First-principles data

ordered Mo₀.₂₅W₀.₇₅Se₂, 2D form; LAK; ionization potential: 5.33 eV
W3S5Se, sheet, +2.25% uniaxial strain along a shortest lattice vector; GGA-PBEsol (remark: doubtful); ionization potential: 5.52 eV
ordered W₀.₅Mo₀.₅Se₂, 2D form; HSE06@PBE; ionization potential: 5.34 eV
arsenic triiodide (AsI₃), 2D form; LDA; ionization potential: 6.21 eV
GeSb₂S₄, 2D form, -2.4% uniaxial strain in its plane, at right angles to a shortest lattice vector; LDA (remark: doubtful); ionization potential: 5.25 eV
ordered As₂S₁.₅Se₁.₅, 2D form, -1% biaxial strain in its plane; GGA-PBE (remark: doubtful); ionization potential: 5.16 eV
Cd2AsI, sheet, on the lattice of Cd2AsBr; PBE+D3(BJ); ionization potential: 4.13 eV
ordered SnS₀.₅Se₁.₅, 2D form; GGA-PBE; ionization potential: 6.05 eV
ordered GeS₁.₂₅Se₀.₇₅, 2D form; HSE (remark: doubtful: the step to a band edge, which was taken from another method's bands, may not hold here); ionization potential: 5.95 eV
lithium tetrabromoaluminate (LiAlBr₄), 2D form, on the lattice of LiAlCl4; r2SCAN+rVV10; ionization potential: 6.70 eV
Sb₂SeTe₂, 2D form; LDA (remark: doubtful); ionization potential: 5.61 eV
ZrTiS2Se2, sheet, +1% uniaxial strain in its plane, at right angles to a shortest lattice vector; GGA-PBE; ionization potential: 5.64 eV
calcium chloride (CaCl₂), 2D form; revPBE+D3(BJ); ionization potential: 8.18 eV
ordered MoS₀.₅Se₁.₅, 2D form; GGA-PBEsol (remark: doubtful); ionization potential: 5.33 eV
ordered W₀.₅Mo₀.₅S₂, 2D form; GGA-PBEsol; ionization potential: 5.88 eV
Bi2InSb3Se9, sheet; GGA-PBEsol (remark: doubtful); ionization potential: 5.43 eV